| Compound | System | Theory | Remark | Closest approach of the molecule's Mo to any inhibitor F atom [Å] | Vertical position of the precursor's Mo atom relative to the topmost non-hydrogen atom of the unperturbed layer, positive above [Å] | sum of the Bader net atomic charges over the adsorbed molecule [e] |
|---|---|---|---|---|---|---|
| amorphous SiO2 film surface with an areal OH density of 4.1/nm² | MoO2Cl2 adsorbed on a full inhibitor layer of (dimethylamino)dimethyl(3,3,3-trifluoropropyl)silane (bound by SiMe2(C2H4CF3)(NMe2) + H* → SiC5H10F3* + C2H7N; 2.1 per nm²), lateral cell area: 1.45 nm² | r2SCAN+rVV10 | one patch of a glass that a learned potential made; the slab has a lower form | 3.17 | -0.8 | 0.02 |